* reaction Co(CO)3(NO)* → Co(CO)2(NO)* + CO* on Al/Co-terminated CoAl(110) precovered with 2.2 CH3CH(CH2)CH3 per nm², 0.91 nm² cell: rev-vdW-DF2 (remark: the saddle is mainly another motion than the bond's breaking) Co-C distance in the transition state (breaking bond) 1.95 Å, magnitude of the transition state's imaginary frequency (rigid slab) 39 cm-1, net Bader charge on the adsorbate in the transition state -1.72 e, zero-point correction to the forward barrier -0.01 eV
* Co(CH3NC(CH3)NCH2)* → Co* + CH3NC(CH3)NCH2* on Co/Si-terminated CoSi2(110): rev-vdW-DF2 (remark: an earlier saddle may be higher) Co-C distance in the transition state (breaking bond) 2.19 Å, magnitude of the transition state's imaginary frequency (rigid slab) 198 cm-1, net Bader charge on the adsorbate in the transition state -1.10 e, zero-point correction to the forward barrier -0.05 eV